Calculated properties

When intermetallic CoSn4Bi [C2/c] is calculated with r2SCAN meta-GGA, the occupation n_3d per Co atom is 8.0, the cobalt 3d band centre (filled states only, Fermi level at zero) is -1.68 eV, the occupation n_5s per Sn atom is 1.6, the tin 5s band centre (filled states only, Fermi level at zero) is -6.73 eV, the occupation n_5p per Sn atom is 2.4 and the tin 5p band centre (filled states only, Fermi level at zero) is -3.27 eV.
When intermetallic TiTa2Sn [P4/mmm] is calculated with r2SCAN meta-GGA, the occupation n_3d per Ti atom is 2.9, the titanium 3d band centre (filled states only, Fermi level at zero) is -1.58 eV, the occupation n_5d per Ta atom is 4.1, the tantalum 5d band centre (filled states only, Fermi level at zero) is -2.00 eV, the occupation n_5s per Sn atom is 1.2 and the tin 5s band centre (filled states only, Fermi level at zero) is -8.71 eV.
When Y4UAs5 [I4/m] is calculated with r2SCAN meta-GGA, the occupation n_4d per Y atom is 1.9, the occupation n_6d per U atom is 2.5, the occupation n_5f per U atom is 2.9, the uranium 5f band centre (filled states only, Fermi level at zero) is -0.73 eV, the occupation n_4s per As atom is 1.5 and the arsenic 4s band centre (filled states only, Fermi level at zero) is -10.73 eV.
When Mn2Fe3Cr(PO4)6 [P1] is calculated with r2SCAN+U, the occupation n_3d per Mn atom is 5.0, the band center ε_3d − E_VBM of occupied Mn states is -3.16 eV, the occupation n_3d per Fe atom is 5.6, the band center ε_3d − E_VBM of occupied Fe states is -6.18 eV, the occupation n_3d per Cr atom is 3.9 and the band center ε_3d − E_VBM of occupied Cr states is -3.54 eV.